DFT results

Calculations on neutral Sr_Sb in hexagonal SrPdSb (space group P63/mmc) (24-atom supercell) with r2SCAN (remark: doubtful) yield an electronic density of states near the Fermi level (within about 0.4 eV) of 0.390 states/eV per atom.